Q: What does TASK give for Sb on Si's site near the interface of nitrided SiO2 on the polar faces of 4H-SiC (3.1 Å into the 4H-SiC from interface 1, the Si face, (0001), of 4H-SiC against nitrided SiO2) (remark: one site in one model; the same calculation in HSE06 missed its lab check)?
A: The position of the +1/0 charge transition level relative to the valence-band maximum of 4H-SiC is 2.66 eV and the position of the 0/-1 charge transition level relative to the valence-band maximum of 4H-SiC is 2.70 eV.